{"compound": "isolated slab with 6 metal-atom layers built from bulk non-polar Pbcn ZrO₂ in the (100) orientation", "system": "1 O removed from each face of the 29 Å² slab cell with 2 F added for each one, indexed using cell edges of 5.0, 5.6 and 5.2 Å", "method": "one-shot HSE06 on r²SCAN+rVV10 orbitals and geometries", "remark": "not checked against measurements; the Pbcn crystal isn't quite a minimum; the bare film is only metastable", "energy change from the bare film (per O replaced by 2 F, taking up HF and giving off H2O, negative if favorable) [eV]": -2.880, "change in ionisation energy from the bare film (from the bulk band edge, mean of both faces) [eV]": 1.13}
{"compound": "free-standing Hf₀.₅Zr₀.₅O₂ slab (parent phase: polar orthorhombic Pca21, orientation: (011), cation layers: 12)", "system": "polar axis: c, ordering: alternate Hf and Zr planes, cell area: 37 Å², adsorbed per face: 3 H₂O/cell, positive-to-negative face transfer: 1 H⁺/cell", "method": "LDA on r²SCAN+rVV10 geometries", "remark": "not checked against measurements; the bare film is only metastable", "energy change from the bare film (per cell, taking up H2O, negative if favorable) [eV]": -12.421}